Calculated properties

Crystal	System	Functional	Remark	net growth per cycle (GPC) of Sc at 100 °C [atoms/nm²]	net growth per cycle (GPC) of Sc at 200 °C [atoms/nm²]
thermal ALD of ScSi on Sc/Si-terminated ScSi(010) (axes c < a < b) from Sc(acac)3, then SiCl4, then H2	doses: 10 Pa for 2 s then 100 Pa for 10 s then 100 Pa for 10 s, with 5 s purges, acac: acetylacetonate	a mean-field microkinetic model on RPBE//rev-vdW-DF2 (worse than guessing on published processes)	this model missed its lab check; the model has no silicide that is richer in Si; the precursor already loosens a ligand as it lands; the model has no sink for the precursor's carbon, so any that stays limits growth; some by-products' volatility is assumed; saturation is unsure, as dense layers rebuild the surface; no growth of ScSi, with solid C favoured; that may be false, as this functional puts deposition too far uphill	0.00	0.00